Simulation summary

Task: estimate the HSE06 ΔSCF on r²SCAN geometries result for a pair made of N substituting for O and an O monovacancy (NO–VO) in Cu2O [Pn-3m, no. 224] (charge -1, atom: N with 4 Cu at 1.81 Å, part of the defect) (remark: such values missed their lab check).
Answer: N 1s BE shift referenced to the nitrogen-on-oxygen defect with charge -1 0.13 eV

Task: estimate the PBEsol ΔSCF on r²SCAN+rVV10 geometries result for a C atom (bonded to 2 H, C and S) of intact adsorbed BuSH on bare C54-phase TiSi2(001) (surface concentration Γ = 0.64 nm⁻²) (remark: its lab check passed, but had no case like this; the thin slab distorts; the surface is metastable, as it has a lower form).
Answer: Fermi-referenced C 1s XPS binding energy calibrated to a single measured peak 285.68 eV

Task: estimate the CCSD(T)//ωB97X-D3(BJ) result for gaseous Ru(C4H6)(CO) (name: (butadiene)(carbonyl)ruthenium) (remark: not checked against measurements).
Answer: IP_vert 7.68 eV, adiabatic ionization energy 7.14 eV, VEA 0.61 eV, adiabatic electron affinity 0.95 eV and vertical photodetachment energy of the anion 1.16 eV

Task: estimate the LAK on r²SCAN geometries result for an O atom (bonded to 2 Ga and 1 Zn; 3.42 Å from the defect) at an O vacancy (charge +2; the missing O was bonded to 1 Ga and 2 Zn; nearest metals Zn at 1.9 Å, Ga at 2.1 Å, Zn at 2.6 Å, Zn at 2.8 Å and Zn at 3.3 Å) in InGaZnO4 in the amorphous phase (remark: such values missed their lab check; a learned potential made the glass).
Answer: oxygen-17 quadrupolar coupling C_Q 4.42 MHz

Q: What does scalar-relativistic Hartree-Fock give for an isolated pair of neutral Ca and Tc atoms (lowest electronic state found, relative to the separate atoms) (remark: not checked against measurements)?
A: The interatomic potential energy U(r) at r = 2 Å is 4.059 eV and the interatomic potential energy U(r) at r = 2.2 Å is 2.903 eV.

Task: estimate the r²SCAN result for an O atom (bonded to 2 In and 1 Ga; 2.98 Å from the defect) at an O vacancy holding one H (charge +1; as H on metal; the missing O was bonded to 2 In and 2 Zn; nearest metals Zn at 1.8 Å, Zn at 2.0 Å, In at 2.3 Å, In at 2.6 Å and Ga at 3.4 Å) in a-InGaZnO (In:Ga:Zn = 2:1:1) (remark: such values missed their lab check; a learned potential made the glass).
Answer: oxygen-17 quadrupolar coupling C_Q 4.79 MHz and asymmetry parameter η of the electric field gradient tensor 0.57

Q: What does LAK on r²SCAN geometries give for an O atom (of a hydroxyl; neighbours Ga at 1.86 Å (which has 4 O), Ga at 2.18 Å (5 O); H at 0.990 Å; 0.99 Å from the defect) at interstitial H (charge -1; as a hydroxyl; nearest metals Ga at 2.5 Å, Ga at 2.6 Å, Ga at 2.6 Å, In at 2.9 Å and In at 2.9 Å) in a-InGaZnO (In:Ga:Zn = 2:3:1) (remark: such values missed their lab check; a learned potential made the glass; it may ionize in a larger cell; metals trap two of the electrons, and in HSE06 such forms are almost never as stable as charge +1)?
A: The oxygen-17 quadrupolar coupling C_Q is 5.04 MHz and the asymmetry parameter η of the electric field gradient tensor is 0.84.

Q: What does r²SCAN give for a free-standing 0.49 nm diameter [110] nanowire of IrAl [Pm-3m] (6 atoms per repeat, as Al3Ir3) (remark: magnetic here, unlike the bulk, perhaps spuriously; functionals differ widely on its moments; its moments gain little, and may vanish with more k-points)?
A: The max. site magnetic moment is 0.10 Bohr magnetons, the lowest signed atom-resolved magnetic moment (positive along the largest moment) is -0.02 Bohr magnetons and the signed sum of atomic magnetic moments in the 6-atom cell is 0.12 Bohr magnetons.

Task: estimate the r²SCAN + Boltzmann transport with a constant mean free path result for BaAg2Ge2 [I4/mmm] (r2SCAN structure) (remark: not checked against measurements).
Answer: transverse orbital magnetoresistance Δρ/ρ at Bλ = 100 T nm (averaged over three axes) 0.68 %, transverse orbital magnetoresistance Δρ/ρ at Bλ = 1000 T nm (averaged over three axes) 25 %, longitudinal Lorentz-force magnetoresistance Δρ/ρ_0 (three-axis mean, B × mean free path = 100 T nm) 0.28 % and longitudinal Lorentz-force magnetoresistance Δρ/ρ_0 (three-axis mean, B × mean free path = 1000 T nm) 10 %

Task: estimate the non-spin-polarized r²SCAN+rVV10//rev-vdW-DF2 result for Ru(OH)(a) → Ru(a) + OH(a) on the (0001) face of ruthenium (remark: the same calculation in rev-vdW-DF2 missed its lab check; these minima needn't be the lowest).
Answer: forward barrier height from the neighbouring reactant-side minimum to the transition state 0.182 eV and reverse activation barrier from the local minimum immediately after the transition state 0.372 eV

Q: What does RPBE + transition-state theory with r²SCAN vibrations give for Al2La [Fd-3m, no. 227] (stoichiometric composition) (remark: the same calculation in r2SCAN missed its lab check on diffusion in compounds; a lower path may exist)?
A: The local Arrhenius slope at 300 °C, as an activation energy, of the net-transport (not tracer) diffusivity of Al is 2.09 eV, the log10 of the mass-transport (non-tracer) diffusion coefficient of Al in cm²/s at 100 °C is -30.0, the log10 of the mass-transport (non-tracer) diffusion coefficient of Al in cm²/s at 300 °C is -20.1 and the log10 of the mass-transport (non-tracer) diffusion coefficient of Al in cm²/s at 400 °C is -17.4.

Task: estimate the r²SCAN+rVV10 result for the reaction B2H6(g) → BH3* + BH3(g) (dissociative adsorption) at the two atoms of one dimer (bare Ge and bare Ge) on otherwise H-covered Si(001)-2×1, with its top two layers of Ge (surface cell area 2.36 nm²) (remark: the saddle covers only part of the step).
Answer: zero-point energy correction to the activation energy from the adsorbed state -0.08 eV and ZPE contribution to the saddle-point energy relative to the separated reactants -0.06 eV

Q: What does RPBE give for a titanium adatom on platinum (111) (remark: the same calculation in r2SCAN+rVV10 missed its lab check on metal adatoms)?
A: The adatom binding energy relative to the free atom (negative = bound) is -6.320 eV.

Q: What does r²SCAN+rVV10 give for one Ne atom in compacted SiO2 glass (static geometry at the minimum-energy site of one simulation cell, centre 2.63 Å from the closest atom of the guest-free glass, closest contact Ne···O = 2.71 Å) (remark: the glass is a bond-switching model)?
A: The ω_harm of the guest (highest mode, fixed host) is 170 1/cm, the 2nd highest harmonic frequency of the guest (host atoms fixed) is 120 1/cm and the guest harm. vib. freq. (3rd highest, glass fixed) is 90 1/cm.

Task: estimate the r²SCAN+rVV10 on rescaled r²SCAN geometries result for one H atom captured by the Ru monovacancy in RuSi [Pm-3m, no. 221] (H neighboring 1 Ru and 4 Si, vacancy creation included, reference states: H2(g) for added H, elemental ruthenium for removed Ru) (remark: not checked against measurements).
Answer: solution energy E_sol excluding zero-point energy 2.93 eV and ZPE-corrected solution energy (ZPE from r2SCAN) 2.99 eV

Task: estimate the PBEsol ΔSCF on r²SCAN geometries result for a pair made of an O monovacancy and an O monovacancy (VO–VO) in zircon-type HfSiO4 (charge 0, atom: Hf with 6 O at 2.10 to 2.30 Å, 2.2 Å from the defect) (remark: such values missed their lab check, which had only other elements; the frozen core may make Hf's shifts 10 to 20% too large).
Answer: change in hafnium 4f binding energy from its perfect-crystal value -1.00 eV

Task: estimate the r²SCAN+rVV10 with HSE06 band edges result for interstitial P in cristobalite-like GeSe2 [I-42d] (with the pure elements as reservoirs) (remark: a lower state may be missing; not checked against measurements).
Answer: E_form (E_F at midgap) 1.78 eV and lowest-formation-energy charge state at midgap -1 e

Q: What does ωB97M-V//ωB97X-D3(BJ) give for the gas-phase dissociative ionization e⁻ + CF3CF=CHF → CF3CCHF + F⁺ + 2 e⁻ (parent molecule: (Z)-1,2,3,3,3-pentafluoropropene)?
A: The 0 K thermochemical threshold energy is 22.70 eV.

Task: estimate the HSE06-D3(BJ)//r²SCAN+rVV10 result for the ligand transfer O* + SiF4 → O-SiF3* + F*, which hands F to a top Hf atom (originally bonded to 5 O) on clean a-HfO2 (surface unit cell of 1.19 nm²) (remark: not checked against measurements; a ligand has nearly transferred in the adsorbed state; one patch of a glass that a learned potential made).
Answer: adsorption energy E_ads prior to reaction, with negative values for exothermic adsorption -2.37 eV

Q: What does transition-state theory on optB88-vdW//r²SCAN+rVV10 give for the reaction [C6H5N]H* + AlMe3 → [C6H5N]AlMe2* + CH4 (AlMe3 = trimethylaluminium) at a full inhibitor layer of aniline (bound by aniline + OH* → C6H6N* + H2O; 4.5 per nm²), less one molecule per cell, on amorphous Al2O3 with 7.2 OH per nm² (1.11 nm² cell, gas at 10 Pa) (remark: not checked against measurements; one patch of a glass that a learned potential made; the slab has a lower form; with estimated vibrations)?
A: The log₁₀ of the net reaction rate per surface site (s⁻¹) at 150 °C, side reactions ignored is -1.7, the log₁₀ of the net reaction rate per surface site (s⁻¹) at 250 °C, side reactions ignored is -1.6 and the log₁₀ of the net reaction rate per surface site (s⁻¹) at 350 °C, side reactions ignored is -1.7.

Task: estimate the rev-vdW-DF2//r²SCAN+rVV10 result for the reaction Ga(HCOO)* + F* + HCOOH(g) → Ga(HCOO)2* + HF(g) at a top Ga atom (originally bonded to 5 F) on 5-fold site on the GaF3(01-12) surface (surface unit cell of 2.01 nm²) (remark: not checked against measurements; a state may be metastable).
Answer: reaction energy of ligand uptake -0.22 eV

Task: estimate the PBEsol result for SiC [P6_3mc, no. 186] (4H structure, (10-10)[0001] shear strain applied, other strain components free to relax) (remark: not checked against measurements).
Answer: engineering shear strain at peak shear stress 27.1 %

Task: estimate the r²SCAN result for Y+Ta co-substituted ZrO2 with the tetragonal P42/nmc structure (cation-site fractions: 3.12% Y, 3.12% Ta) (zero stress, one Zr30YTaO64 special quasirandom structure (SQS)) (remark: not checked against measurements).
Answer: orientationally averaged ε_∞ 5.06

Q: What does RPBE + defect scattering theory give for Co substituting for Ni (CoNi) in NiAl [Pm-3m, no. 221] (remark: not checked against measurements; it's magnetic in only some functionals)?
A: The residual resistivity per atomic percent in the dilute limit is 1.62 μΩ cm per at.%.